First-principles data

a shorted metal-ferroelectric-metal structure of Pca2_1 Hf0.5Zr0.5O2(111) with Ru(0001) as top and bottom electrodes (6 cation planes thick, ordered alloy, hcp Ru strained to fit the film, abrupt single-domain model, polarization counted from cubic fluorite, with Y in place of all the outermost cations and 1/2 O removed for each outermost cation at its top interface, polarized toward the top interface, planes counted from the interface that the polarization points away from) was studied in r2SCAN+rVV10 (remark: not checked against measurements), where its polar cation–anion offset (out of plane, cation plane no. 1) equals 0.16 angstrom, its polar cation–anion offset (out of plane, cation plane no. 2) equals 0.18 angstrom, its polar cation–anion offset (out of plane, cation plane no. 3) equals 0.18 angstrom, its polar cation–anion offset (out of plane, cation plane no. 4) equals 0.17 angstrom and its polar cation–anion offset (out of plane, cation plane no. 5) equals 0.19 angstrom.